formula, symmetry, theory, remark, result
CdTiTeO₆, P312, HSEsol, doubtful, directionally averaged hole effective mass (harmonic mean) 1.745 m0
Hg₂Al₇InSb₈Te₂, Pm, DFT (r2SCAN), -, directionally averaged hole effective mass (harmonic mean) 0.174 m0; formation energy referenced to the R3m phases of HgIn₄Sb₄Te and HgAl₄Sb₄Te 1.955 meV atom⁻¹
Al₂SiSe, I-42d, DFT (r2SCAN), -, directionally averaged hole effective mass (harmonic mean) 0.565 m0
GeHfO3, R3m, r²SCAN+D3(BJ), -, directionally averaged hole effective mass (harmonic mean) 1.497 m0